DFT results

crystal & symmetry & theory & result \\
\hline
rhombohedral YAu$_4$ZnAl$_2$ & R$\bar{3}$m, rhombohedral & r2SCAN & lightness in the CIE L*a*b* color space 83; color coordinate a* 0.00; b* 5; CIELAB chroma 5 \\
Mn2O3(OH) & Pmc21 & HSE06 & calculated lowest direct bandgap 3.23 eV \\
monoclinic KOH·4H$_2$O & P2$_1$/c, monoclinic & r2SCAN+SOC & spin-splitting energy ΔE (VB) 0.00 meV; linear-in-k valence-band spin-splitting parameter 0.00 eV Å; conduction band spin-splitting energy 0.00 meV; conduction band spin splitting parameter α$_c$ 0.00 eV Å \\
hexagonal Eu$_3$Ni$_{13}$B$_2$ & P6/mmm, hexagonal & r2SCAN & Eu 5d partial density of states at the Fermi level per eV per Eu atom 0.22; Eu 4f partial density of states at the Fermi level per eV per Eu atom 2.71; Ni 3d partial density of states at the Fermi level per eV per Ni atom 0.71; B 2p partial density of states at the Fermi level per eV per B atom 0.21 \\
rhombohedral Sc$_4$OsCu$_2$Ga & R$\bar{3}$m, rhombohedral & r2SCAN & Cu-site V$_{zz}$ -0.87 ×10²¹ V/m²; asymmetry parameter η of the Cu EFG tensor 0.00; absolute value of the nuclear quadrupole coupling constant of copper 4.61 MHz; Cu NQR frequency ν$_{NQR}$ (highest line) 2.30 MHz; Ga-site V$_{zz}$ -1.19 ×10²¹ V/m²; asymmetry parameter η of the Ga EFG tensor 0.00 \\
orthorhombic BaCu$_2$Zn$_2$As$_3$ & Cmcm, orthorhombic & r2SCAN & maximum ρλ over the transport axes 53.5 ×10⁻¹⁶ Ω m² \\
monoclinic Ag$_2$IF·H$_2$O & P2$_1$, monoclinic & r2SCAN+rVV10 & m$_e$* 0.27 m_0 \\
orthorhombic ScNbP & Pnma, orthorhombic & r2SCAN & Sc-site V$_{zz}$ 0.57 ×10²¹ V/m²; asymmetry parameter η of the Sc EFG tensor 0.92; absolute value of the nuclear quadrupole coupling constant of scandium 3.02 MHz; Sc NQR frequency ν$_{NQR}$ (highest line) 0.588 MHz; Nb-site V$_{zz}$ -2.08 ×10²¹ V/m²; asymmetry parameter η of the Nb EFG tensor 0.40 \\
rhombohedral Mn$_3$VI$_8$ & R$\bar{3}$m, rhombohedral & r2SCAN+U+rVV10 shifted to the HSE06 gap & refractive index perpendicular to the c axis at 589 nm 2.28; RI at 589 nm (along c) 2.20 \\
monoclinic vanadium pentafluoride (VF$_5$) & P2$_1$, monoclinic & r2SCAN+rVV10 shifted to the HSE06 gap & static index of refraction (electronic only) 1.75; clamped-ion dielectric permittivity ε(∞) 3.06; refractive index at 589 nm 1.79; birefringence in the long-wavelength limit 0.090; birefringence value (Δn) at λ = 589 nm 0.100; Abbe's number 25 \\
tetragonal ScMn$_2$Si$_2$ & I4/mmm, tetragonal & r2SCAN & lightness in the CIE L*a*b* color space 76; color coordinate a* 4; b* 0.00; CIELAB chroma 4 \\
CuIn5S8 & F-43m & r2SCAN & Cu–S nearest-neighbor distance 2.36 angstrom; In–S nearest-neighbor distance 2.49 angstrom \\
NbPtB & Cmcm & r2SCAN & calculated E$_g$ (with SOC) 0.00 eV \\
orthorhombic AgBiGeTe$_3$ & Imm2, orthorhombic & r2SCAN+rVV10 & Ge–Te nearest-neighbor distance 2.99 angstrom; Ag–Te nearest-neighbor distance 3.02 angstrom; Bi–Te nearest-neighbor distance 3.03 angstrom \\
triclinic Cs$_2$LiNp$_3$S$_8$ & P1, triclinic & r2SCAN+rVV10 & average QTAIM charge of Cs 0.84 e; average QTAIM charge of Li 0.91 e; average QTAIM charge of Np 2.04 e; average QTAIM charge of S -1.09 e \\
PuMn2 & R-3m & r2SCAN & mean Pu Bader volume 22.1 Å3; mean Mn Bader volume 16.1 Å3 \\
Na3Pu2HfSe6 & C2/m & r2SCAN+rVV10 & Hf–Se nearest-neighbor distance 2.72 angstrom; Pu–Se nearest-neighbor distance 2.92 angstrom; Na–Se nearest-neighbor distance 2.93 angstrom \\
orthorhombic MnCu$_3$ & Pmmn, orthorhombic & r2SCAN & Cu–Cu nearest-neighbor distance 2.54 angstrom; Mn–Cu nearest-neighbor distance 2.56 angstrom \\
trigonal Gd$_2$CI$_2$ & P$\bar{3}$m1, trigonal & r2SCAN+rVV10 & mean Gd Bader volume 17.4 Å3; mean C Bader volume 21.5 Å3; mean I Bader volume 41.1 Å3 \\
trigonal Mn$_8$Ga$_4$CN$_3$ & P$\bar{3}$m1, trigonal & r2SCAN & largest spin magnetic moment in an atom-centered sphere 3.04 Bohr magnetons \\
orthorhombic MnCoAs$_2$ & Pmc2$_1$, orthorhombic & r2SCAN & Mn 3d electron count per atom (filled states) 5.7; barycentre of the filled part of the Mn 3d band referenced to the Fermi energy -3.04 eV; Co 3d electron count per atom (filled states) 7.9; barycentre of the filled part of the Co 3d band referenced to the Fermi energy -2.10 eV; As 4s electron count per atom (filled states) 1.7; barycentre of the filled part of the As 4s band referenced to the Fermi energy -11.85 eV \\
trigonal MgMnSbO$_6$ & P$\bar{3}$1c, trigonal & r2SCAN+U & spontaneous magnetization 0.24 T; spin polarization at E$_F$ 100 % \\
orthorhombic CsRbAgSb & Ama2, orthorhombic & r2SCAN+rVV10 & m$_e$* 0.59 m_0 \\
tetragonal Rb$_2$NaFeOF$_5$ & I4mm, tetragonal & r2SCAN+U & energy above the convex hull 84 meV/atom; density ρ 4.05 g/cm³ \\